First-principles data

At the r²SCAN level, hexagonal PdLi2 (#191) shows a Pd 4d projected DOS at the Fermi level (states/eV per Pd atom) of 0.14.